Computed values

Mg3ZnSn2Si2N8 (C2) / GGA-PBE (remark: doubtful) / hole mass (harmonic mean over directions) 0.979 m_e
BiSb₃S₃Te₃ (Cm), 2D sheet, 1L nanosheet / DFT-LDA (remark: doubtful) / hole mass (harmonic mean over directions) 0.502 m_e
Ba₃SrZr₂Sn₂O₁₂ (I4mm) / r²SCAN (remark: doubtful) / hole mass (harmonic mean over directions) 1.431 m_e
SnPtSSe3 (Pm), sheet, 2 layers / r²SCAN+rVV10 / hole mass (harmonic mean over directions) 0.418 m_e
Hf₃Zr₃N₆S₂O (Cm) / r²SCAN / hole mass (harmonic mean over directions) 0.631 m_e / energy of mixing from HfZrN2O and HfZrN2S in the Cm structure 53.14 meV/atom
ZrWO5 (Cc) / DFT-LDA (remark: doubtful) / hole mass (harmonic mean over directions) 2.398 m_e
CaTiO₃ (R-3) / GGA-PBEsol (remark: doubtful) / hole mass (harmonic mean over directions) 2.048 m_e
Y₂Sc₃Al₂InN₈ (Pmm2) / GGA-PBE / hole mass (harmonic mean over directions) 0.436 m_e / highest zone-centre vibration of the computed cell 681.8 cm⁻¹
Zn3HgCd4Te8 (C2) / GGA-PBEsol / hole mass (harmonic mean over directions) 0.128 m_e / energy of mixing from ZnCdTe2 and HgCdTe2 in the I-42d structure 3.387 meV/atom
K₈TiPbO₈ (P1) / GGA-PBEsol (remark: doubtful) / hole mass (harmonic mean over directions) 7.484 m_e
HfZrBr₂Cl₆ (P1) / DFT-LDA (remark: doubtful) / hole mass (harmonic mean over directions) 1.946 m_e
Si₂COS (Cc) / GGA-PBE (remark: doubtful) / hole mass (harmonic mean over directions) 1.987 m_e
CuGaW₂O₈ (C2/c) / GGA-PBEsol / hole mass (harmonic mean over directions) 1.982 m_e
In₄AlP₃As₂ (R3m) / r²SCAN / hole mass (harmonic mean over directions) 0.170 m_e
TlF-I (P4/nmm) / DFT-LDA (remark: doubtful) / hole mass (harmonic mean over directions) 0.903 m_e
Cs₃KCl₂I₂ (I4/mmm) / r²SCAN (remark: doubtful) / hole mass (harmonic mean over directions) 1.218 m_e